Computed values

PBE predicts that monoclinic HfTi2C3 [C2/m] (+2% [100] uniaxial strain) has a volume of 11.2 Å³ per atom. PBE gives monoclinic CdHg5Te6 [Pm] (remark: without LO-TO splitting) a highest zone-center phonon of 136 cm⁻¹. HSE06 predicts that monoclinic Ge4SSe2Te [Pm] (+3% [001] uniaxial strain) has a calculated smallest direct gap of 1.063 eV. PBEsol predicts that GaAlSb2 [P3m1] has a density of 4.883 g/cm³, a mean distance to the nearest neighbour of 2.655 Å, a lattice constant a of 4.329 Å, a lattice constant c of 14.26 Å and a mean distance from the Sb site to its 4 nearest neighbours of 2.658 Å. r²SCAN gives tetragonal Mg6Zn2GaN [P4/mmm] a formation energy of 0.07 eV per atom. PBE+D4 predicts that Li2S [Fm-3m] (on the lattice of Li2Se) has an elastic constant C44 of 22.71 GPa, a Poisson's ratio (Hill average) of 0.082, a longitudinal speed of sound in a polycrystal of 6.195 km/s, a transverse speed of sound in a polycrystal of 4.181 km/s and an elastic Debye temperature of 523.7 K. LDA gives hexagonal CdPbPF [P-6m2] a volume of 25.2 Å³ per atom. PBE+D3(BJ) gives trigonal VSe2 [P-3m1] (remark: not the ground state) a magnetic moment of 0.16 μB per atom. PBE gives thortveitite-type Mg2As2O7 (remark: doubtful) a hole mass (harmonic mean over directions) of 1.349 m_e. r²SCAN gives orthorhombic LaTiNO2 [Pmma] (under 10 GPa) a calculated band gap of 1.08 eV. PBEsol gives tetragonal ordered Sc0.5Ga0.5N [P4/mmm] (-0.8% [110] uniaxial strain) an energy relative to the unstrained cell of 0.640 meV/atom and a uniaxial stress, positive in tension of -2.450 GPa. HSEsol gives orthorhombic AlBN2 [Pmmn] a calculated smallest direct gap of 4.974 eV.